Computed values

Formula & Symmetry & Case & observed & Method & Remark & Enthalpy of formation [eV/atom] \\
\hline
W2ReS3Se3 & #8 & isolated sheet, 1L & - & MS-B86bl & doubtful: it includes the strain energy of another functional's geometry & -0.42 \\
CuNiZn2Ge & #10 & - & - & PBEsol & - & -0.15 \\
Nb5SiAs2 & #140 & - & - & PBEsol & - & -0.69 \\
In3AlP2Sb2 & #35 & - & - & LDA & doubtful: it includes the strain energy of another functional's geometry & -0.15 \\
Ni2AuGa & Pmma & - & - & r²SCAN & - & -0.19 \\
Hf3Ir5 & #55 & - & - & LDA & doubtful: it includes the strain energy of another functional's geometry & -0.88 \\
Sc4InBiN2 & #187 & - & - & HSE06 & doubtful: it includes the strain energy of another functional's geometry & -1.26 \\
Mg3SnSTe3 & #8 & - & - & WC & - & -0.82 \\
PbInGaO4 & #74 & - & - & r²SCAN & - & -1.70 \\
FeCo2Ni5 & #65 & - & - & PET-OMat-S (machine-learned potential) & - & -0.02 \\
BaAu2SnSb & #119 & - & - & PBEsol & - & -0.59 \\
Pt2CuGa & #139 & - & - & optB86b-vdW & doubtful: it includes the strain energy of another functional's geometry & -0.48 \\
ZnIn2Se3S & #8 & - & - & PBEsol & - & -0.58 \\
beta2-Na2ThF6 & - & - & - & OFR2 & doubtful: it includes the strain energy of another functional's geometry & -3.55 \\
Pd4S & #114 & - & formation enthalpy = -67 kJ/mol (298 K) & rev-vdW-DF2 & - & -0.21 \\
NaAgCd2In2S6 & #6 & - & - & PET-MAD-S 1.6 (machine-learned potential) & - & -0.82 \\